We ran SOGGA11-X on TiSnS4 (P-3m1) (+2.25% biaxial strain in the (0001) plane, other dimensions held) and found that its calculated smallest direct gap is 3.091 eV.
We ran DFT (LDA) on KSeO2H (P2_1/m) and found that its calculated smallest direct gap is 2.403 eV.